Computed values

Sr3Ga3Ge2NbO14 (P321); r2SCAN, of the electrons alone, at long wavelengths; n: 1.857; birefringence magnitude: 0.079
TlLuTe2 (R-3m); r2SCAN meta-GGA; formation energy per atom: -1.17 eV atom⁻¹
Cd4ZnTe5 (I-4); HSE06 hybrid DFT; theoretical direct band gap: 1.61 eV; theoretical Eg (with SOC): 1.30 eV; density ρ: 5.64 g/cm3; energy relative to the most stable decomposition products: 4 meV per atom [expt.: Cd0.8Zn0.2Te (alloy, F-43m): optical gap 1.57 eV (300 K, transmission cut-on energy, optical transmission)]
Rb2In2B2P4O16(OH)2 (P-1); DD-RSH-CAM with spin-orbit coupling; theoretical VBM–CBM gap: 9.08 eV
Sc4AlN3 (P63/mmc), (10-10) surface; r2SCAN meta-GGA; vacuum work function: 2.99 eV
Ag16Be7CrGe8S32 (I-4); r2SCANh; theoretical VBM–CBM gap: 1.72 eV
(10-12) Ti4GaN2 surface (P63/mmc); r2SCAN meta-GGA; E_surf: 2.21 J m⁻²
(21-31) ScMoSi surface (P-62m); r2SCAN meta-GGA; E_surf: 2.10 J m⁻²